First-principles data

When LiBaPdH3 (P63/mmc, #194) is calculated with PBE, the density is 4.691 g/cm³, the mean distance to the nearest neighbour is 2.040 Å, the lattice constant a is 5.888 Å, the lattice constant c is 5.982 Å and the mean distance from Li to its 6 nearest neighbours is 2.212 Å.